## HfH<sub>2</sub>Te<sub>2</sub> (C2/m)
rev-vdW-DF2 results
V/N: 25.1 Å³ per atom

## Ba3GeO (Pm-3m)
SevenNet-0 (machine-learned potential) results
lowest optical-branch frequency at the BZ center (negative for an imaginary mode): 28.14 cm^-1

## HfTaSnSe<sub>6</sub> (Cm), at 4.5 gigapascals
LDA results
electronic density of states near the Fermi level (within about 0.2 eV): 0.257 states/eV per atom

## RbAg<sub>3</sub>S<sub>2</sub> (C2/m)
PBEsol results
formation energy: -0.40 eV per atom

## Zr<sub>4</sub>TiSe<sub>5</sub> (C2/m)
r2SCAN results
ρ<sub>calc</sub>: 6.245 g/cm3
average nearest-neighbor distance: 2.639 Å
unit-cell edge length a: 11.58 Å
b-axis length: 5.310 Å
c lattice constant: 7.401 Å
β (conventional cell): 109.3 deg

## Au<sub>8</sub>Cd<sub>3</sub> (C2/m)
r2SCAN results
V/N: 18.1 Å³ per atom

## IrPtNi2Al4 (I4mm)
PET-OMat-S (machine-learned potential) results
formation energy: -0.79 eV per atom

## Rb4NaLiB2P4 (Cm)
r2SCAN results
strong-absorption onset (α = 10 μm⁻¹): 2.570 eV
optical reflectance for 589 nm light: 20.44 %
n at 589 nm: 2.650
optical constant k at λ = 589 nm: 0.000
n at 193 nm: 1.653
optical constant k at λ = 193 nm: 1.037